## TaCo4Zn3 (space group I4/mmm, #139)
r²SCAN results
(ρλ)_max (worst transport axis): 39.7 ×10⁻¹⁶ Ω m²

## La2Rh3 (space group Fdd2)
r²SCAN results
(ρλ)_max (worst transport axis): 35.9 ×10⁻¹⁶ Ω m²

## Ta5W11 (space group Pm, #6)
r²SCAN results
(ρλ)_max (worst transport axis): 11.1 ×10⁻¹⁶ Ω m²

## Ag3As (space group I4/mmm)
r²SCAN results
(ρλ)_max (worst transport axis): 18.3 ×10⁻¹⁶ Ω m²

## Ti2IrB2 (space group P4/mbm)
r²SCAN results
(ρλ)_max (worst transport axis): 21.7 ×10⁻¹⁶ Ω m²

## Sc2Hf2Zr3 (space group C2/m, #12)
r²SCAN results
(ρλ)_max (worst transport axis): 27.3 ×10⁻¹⁶ Ω m²

## Cu4Ge (space group Imma, #74)
r²SCAN results
(ρλ)_max (worst transport axis): 11.8 ×10⁻¹⁶ Ω m²

## La2NiPN (space group P21/m)
r²SCAN results
(ρλ)_max (worst transport axis): 111 ×10⁻¹⁶ Ω m²

## Ti5Ni4Zn (space group P4/mmm, #123)
r²SCAN results
(ρλ)_max (worst transport axis): 39.1 ×10⁻¹⁶ Ω m²

## RhZn5 (space group Cmmm, #65)
r²SCAN results
(ρλ)_max (worst transport axis): 13.1 ×10⁻¹⁶ Ω m²

## Ag5AsS5 (space group C2/m)
r²SCAN results
(ρλ)_max (worst transport axis): 29.4 ×10⁻¹⁶ Ω m²

## WAlGe (space group Fdd2)
r²SCAN results
(ρλ)_max (worst transport axis): 17.8 ×10⁻¹⁶ Ω m²

## Ta6Cr7 (space group R-3m)
r²SCAN results
(ρλ)_max (worst transport axis): 22.3 ×10⁻¹⁶ Ω m²

## CaRuAl11 (space group C2/m, #12)
r²SCAN results
(ρλ)_max (worst transport axis): 19.4 ×10⁻¹⁶ Ω m²

## CaLaNi17 (space group R3m, #160)
r²SCAN results
(ρλ)_max (worst transport axis): 16.6 ×10⁻¹⁶ Ω m²
current spin polarisation P: 41 %

## La2AgAu3 (space group Fmmm, #69)
r²SCAN results
(ρλ)_max (worst transport axis): 18.6 ×10⁻¹⁶ Ω m²